DFT results

1. Mo1 V6 (space group C2/m, monoclinic): hybrid DFT (HSE06) calculated band gap 0.0 eV
2. CdHg2S3 (space group Imm2): hybrid DFT (HSE06) volume 26 Å³ per atom
3. Fe4 Ta1 Zn1 (space group F-43m, cubic), scandium atom occupying a tantalum lattice site (Sc_Ta), 1/4 substitution: PBEsol+DMFT largest lasting moment of a d shell in the paramagnet 1.125 μB, largest instantaneous moment of a d shell 2.054 μB
4. MgPb2SSe2 (space group Imm2), (010) surface, 11.8 Å film: TASK calculated smallest direct gap 2.384 eV
5. La2 Ni1 Rh3 (space group R-3m, rhombohedral), gold atom occupying a rhodium lattice site (Au_Rh), 1/12 substitution: DFT (r2SCAN) lattice constant a 5.494 Å, lattice constant c 12.57 Å, mean distance from the doped site to its 12 nearest neighbours 2.962 Å, change in volume per atom 1.184 %
6. Li2 O6 Pd1 Te1 (space group R3, rhombohedral), bromine atom occupying a tellurium lattice site (Br_Te), 1/4 substitution: DFT (LDA) net spin moment of the cell 0.999 μB, largest spin moment on one atom 0.155 μB
7. MgCuInTe3 (space group Cm), (010) surface, 4.4 Å film: DFT (LDA) electron affinity 3.9 eV
8. Mg1 S3 Te2 Zn4 (space group Cm, monoclinic), neutral interstitial copper (Cu_i), 30-atom host supercell, chemical potentials taken from the elemental phases: DFT (r2SCAN) formation energy 2.0 eV
9. TaNb2WC4 (space group R3m), (11-20) surface, 6.3 Å film: DFT (PBEsol) calculated band gap 0.0 eV
10. Ta4WSe10, Bi substituting for Ta (site 4 of 4) in a sheet, 1 in 8: vdW-DF-cx work function 5.5 eV
11. Ni1 O1 S2 Sr1 (space group Cmcm, orthorhombic): PBEsol+DMFT largest lasting moment of a d shell in the paramagnet 1.356 μB, largest instantaneous moment of a d shell 1.614 μB
12. Bi1 Ca2 Pd3 (space group R-3m, rhombohedral): vdW-DF-cx density of states within about 0.4 eV of the Fermi level 0.452 states/eV per atom
13. (010) Ge1 Si3 W2 surface (space group Immm, orthorhombic), film 7.9 angstroms in thickness: DFT (r2SCAN) mean distance to the nearest neighbour 2.539 Å, distance between the film's outermost nuclei 7.084 Å, shortest distance between two atoms 2.444 Å
14. P2 Rh1 Ru1 Sr1 (space group I-4m2, tetragonal), potassium atom occupying a strontium lattice site (K_Sr), 1/5 substitution: hybrid DFT (HSE06) density of states within about 0.4 eV of the Fermi level 0.210 states/eV per atom
15. Cs2 Ni3 S4 (space group P6_3/mmc, hexagonal): DFT (r2SCAN) lattice constant a 5.847 Å, lattice constant c 15.27 Å
16. Be1 Cd1 Mg2 S4 (space group R3m, rhombohedral), neutral vacancy on the beryllium sublattice (V_Be) (site 1 of 2), 64-atom host supercell, chemical potentials taken from the elemental phases: DFT (PBEsol) formation energy 3.8 eV
17. H4 N2 Sr1 (space group I4_1/amd, tetragonal): WC (remark: doubtful: it includes the strain energy of another functional's geometry) formation energy -0.6 eV per atom [observed: formation enthalpy = -83.2 kcal/mol (298 K)]
18. (11-20) As2 Hf1 Ni2 surface (space group P-3m1, trigonal), film 5.9 angstroms in thickness: DFT (PBEsol) density of states within about 0.2 eV of the Fermi level 0.661 states/eV per atom
19. (010) Ga1 In2 N5 Sc2 surface (space group Immm, orthorhombic), film 9.1 angstroms in thickness: hybrid DFT (HSE06) surface energy 1.0 J/m²
20. As3 Sb1 Te4 Y8 (space group R-3m, rhombohedral), neutral antimony-on-arsenic antisite (Sb_As), 32-atom host supercell, chemical potentials taken from the elemental phases: PET-OMAD-S (machine-learned potential) formation energy 0.9 eV
21. C1 N1 Sc8 Si4 (space group Cmmm, orthorhombic): MACE-MPA-0 (machine-learned potential) shear modulus (Hill average) 58.41 GPa, Young's modulus (Hill average) 147.0 GPa, highest zone-centre vibration of the computed cell 606.6 cm⁻¹, energy of mixing from Sc4Si2N and Sc4Si2C in the I4/mmm structure -7.615 meV/atom, Poisson's ratio (Hill average) 0.259, longitudinal speed of sound in a polycrystal 7.415 km/s
22. Ag4 Al5 Ca2 (space group Fmmm, orthorhombic): DFT (PBEsol) density of states within about 0.4 eV of the Fermi level 0.316 states/eV per atom
23. In5GaP3As3 (space group Pmm2), N substituting for P (site 3 of 3), 1 in 6: hybrid DFT (HSE06) calculated widest gap near the Fermi level 0.542 eV, calculated gap between filled and empty levels 0.542 eV
24. (100) Fe1 Li1 O3 surface (space group Pnna, orthorhombic), film 4.8 angstroms in thickness: DFT (PBEsol) (remark: not the ground state; doubtful: the result may have an error that comes from the set-up or the analysis) largest spin moment on one atom 1.556 μB
25. Ag3 Se3 Sn1 (space group R-3, rhombohedral), neutral selenium-on-tin antisite (Se_Sn), 28-atom supercell: vdW-DF density of states within about 0.4 eV of the Fermi level 0.284 states/eV per atom
26. Bi5 S3 Sb1 Te6 (space group Cm, monoclinic), two-dimensional crystal, 1L: HSE06+D3(BJ) calculated band gap 1.1 eV
27. Pd3Cu13 (space group Amm2), neutral B interstitial, 32-atom cell, Pd-rich: r2SCAN+rVV10 formation energy 0.9 eV
28. Pt1 S1 Se1 (space group P3m1, trigonal): GFN1-xTB (tight binding) density of states within about 0.4 eV of the Fermi level 0.196 states/eV per atom
29. Zr8N8TeSe3 (space group Imm2): PET-OMAD-S (machine-learned potential) shear modulus (Hill average) 74.66 GPa, Young's modulus (Hill average) 192.2 GPa, highest zone-centre vibration of the computed cell 659.1 cm⁻¹, energy of mixing from Zr2N2Se and Zr2N2Te in the P63/mmc structure 8.019 meV/atom, Poisson's ratio (Hill average) 0.287, longitudinal speed of sound in a polycrystal 6.179 km/s
30. SrAgAl2Si (space group Imm2), (010) surface, 4.4 Å film: DFT (PBEsol) calculated band gap 0.0 eV
31. (100) Bi1 Sc5 surface (space group Cmmm, orthorhombic), film 6.7 angstroms in thickness: DFT (r2SCAN) mean distance to the nearest neighbour 3.101 Å, distance between the film's outermost nuclei 4.497 Å, shortest distance between two atoms 3.036 Å
32. Ag4 Ca3 Mg7 (space group C2/m, monoclinic), neutral vacancy on the magnesium sublattice (V_Mg) (site 3 of 4), 42-atom host supercell, chemical potentials taken from the elemental phases: hybrid DFT (HSE06) (remark: doubtful: it includes the strain energy of another functional's geometry) formation energy 0.9 eV